Calculated properties

With DFT (PBEsol), we obtain for hcp Ag (space group No. 194) a density of states within about 0.4 eV of the Fermi energy of 0.276 states/eV per atom, a shear modulus (VRH average) of 35.39 GPa, a Young's modulus (Voigt–Reuss–Hill average) of 96.50 GPa, an elastic stiffness constant C11 of 168.5 GPa, an elastic stiffness constant C12 of 103.4 GPa and an elastic stiffness constant C13 of 80.52 GPa. Measurements on Ag (Fm-3m) find a shear modulus of 30.3 GPa (293 K, isotropic aggregate) and a Young's modulus of 82.7 GPa (isotropic). Calculations on 3R-NbS2 (space group No. 160) with HSE06+D3(BJ) yield a density of states within about 0.4 eV of the Fermi energy of 0.597 states/eV per atom, a shear modulus (VRH average) of 39.50 GPa, a Young's modulus (Voigt–Reuss–Hill average) of 98.22 GPa, an elastic stiffness constant C11 of 211.0 GPa, an elastic stiffness constant C12 of 71.42 GPa and an elastic stiffness constant C13 of 8.94 GPa.